Calculated properties

Formula & Space group & Theory & Remark & Electron effective mass [mₑ] \\
\hline
monoclinic Pb2GeF8 & C2/m, #12 & PBEsol & - & 0.83 \\
rhombohedral AuIF6 & R-3, #148 & HSE06 & doubtful & 0.56 \\